DFT results

- rhombohedral Na2HfMoO6 (space group R3): PBEsol formation energy per atom -2.52 eV/atom
- hexagonal WTaSe2Te2 (space group P-6m2): PBE+D3(BJ) formation energy per atom -0.37 eV/atom